DFT results

r2SCAN+rVV10 predicts that Cl4In2Mg [C2/m] has a lattice constant a of 12.52 Å, a lattice constant b of 3.697 Å, a lattice constant c of 8.209 Å, a density of 3.610 g/cm³, a mean distance to the nearest neighbour of 2.612 Å and a β of the conventional cell of 106.6 °.

PET-OMat-S (machine-learned potential) predicts that PtScY [P4/nmm] has a lowest optical phonon at the zone centre (negative if imaginary) of 45.24 cm⁻¹.

r2SCAN gives CaLaZn4 [F-43m] an electron-phonon coupling constant λ of 0.492 and an electrons' mean free path at 300 K of 5.173 nm.

r2SCAN gives LaNi2AsN [Cmcm] a density of states within about 0.4 eV of the Fermi level of 0.657 states/eV per atom.

HSE06 gives K2SnSrTe4 [I-42m] (-0.75% uniaxial strain along [100]) a calculated smallest direct gap of 1.716 eV.

PET-OMat-S (machine-learned potential) predicts that Br6Cs2GaNa [Fm-3m] has a volume of 34.6 Å³/atom.

rVV10 gives HfS2Se2Ti [P3m1] a volume of 23.0 Å³/atom.

Stillinger-Weber (force field) gives Hg2Zn4S3Se3 [P3m1] (-2% uniaxial strain along [0001]) (remark: without LO-TO splitting) a top optical phonon of 453 cm-1.

HSE06 gives hafnium monosulfide [I4_1md] a calculated smallest direct gap of 0.431 eV.

PBEsol gives KLiHgTe2 [I-4m2] an energy of formation of -0.73 eV/atom.

HSEsol gives AgTeO3 [P21/m] a calculated band gap of 2.80 eV.

LDA predicts that S2Se4SiSn2 [P3m1] (at 3 GPa) (remark: without LO-TO splitting) has a top optical phonon of 459 cm-1.

PET-OMat-S (machine-learned potential) predicts that Y4Rh4Pb3Si [I4mm] has a volume of 22.5 Å³/atom.

HSE06 predicts that Cs2Li2Te4Ti [C222] has a calculated smallest direct gap of 2.164 eV and a hole mass (harmonic mean over directions) of 0.708 m_e.

WC gives HgSe2TeZn2 [Cm] (+2.25% shear strain between [100] and [010]) a calculated band gap of 0.00 eV.

r2SCAN+rVV10 gives Al5AsN2P2 [R3m] an energy of formation of -0.70 eV/atom.

r2SCAN predicts that RuNi [P3m1] has a density of states within about 0.2 eV of the Fermi level of 1.412 states/eV per atom, a Drude plasma energy (mean over directions) of 6.190 eV, a Drude plasma energy (in the basal plane) of 6.813 eV, a Drude plasma energy (along c) of 4.703 eV, a resistivity times mean free path, ρλ (mean over directions) of 5.281 10⁻¹⁶ Ω m² and a resistivity times mean free path, ρλ (in the basal plane) of 4.425 10⁻¹⁶ Ω m².

r2SCAN predicts that Nb5Zr [C2/m] has a density of states within about 0.2 eV of the Fermi level of 1.416 states/eV per atom.

PBEsol predicts that GeCu2O4 [Fddd] (remark: doubtful: it relaxed to a cell whose proportions differ from the given one's by over 8%) has a lowest optical phonon at the zone centre (negative if imaginary) of 96.10 cm⁻¹.

LDA gives SSeW [P-6m2] (+3.6% shear strain between [1-100] and [0001]) an energy relative to the unstrained cell of 1.525 meV/atom and a shear stress of 0.710 GPa.

PBEsol gives Cs2PRb [Fm-3m] (remark: without LO-TO splitting) a top optical phonon of 111 cm-1.

PET-OMat-S (machine-learned potential) gives wurtzite BAs [P63mc] (+0.5% biaxial strain in the (10-10) plane) an energy relative to the unstrained cell of 0.690 meV/atom and a mean in-plane stress, positive in tension of 1.596 GPa.

PBEsol gives In3N6Sc2Y [C2/m] (remark: doubtful) a mean electron mass of 0.65 m_e.

HSE06 gives In5Sb3Te3 [Pmm2] a volume of 36.7 Å³/atom.

PBEsol gives Ag4SbSn [P4/mmm] (+1% biaxial strain in the (110) plane) a volume of 19.7 Å³/atom.

r2SCAN predicts that Fe5Ga [Cmmm] has a density of states within about 0.2 eV of the Fermi level of 0.532 states/eV per atom, a spin polarisation near the Fermi level of -33.63 % and a largest spin moment on one atom of 2.817 μB.

optB86b-vdW gives InIr5 [P-62m] a volume of 15.4 Å³/atom.

HSE06 predicts that MgPd3Sc2 [P4/mmm] (+3.6% uniaxial strain along [110], other dimensions held) (remark: without LO-TO splitting) has a top optical phonon of 266 cm-1.

PET-OMat-S (machine-learned potential) gives SrCaIr4Ge4 [Cmmm] a lowest optical phonon at the zone centre (negative if imaginary) of 69.95 cm⁻¹.

PBEsol gives GaLiS4Zn2 [I-42m] a mean electron mass of 0.22 m_e.

LDA predicts that CuNiSn4 [P4/mmm] (+3.6% shear strain between [110] and [001]) (remark: doubtful) has an energy relative to the unstrained cell of 2.112 meV/atom.

MACE-MPA-0+D3(BJ) (machine-learned potential) predicts that MgSe4Zn3 [P-43m] has a volume of 23.6 Å³/atom.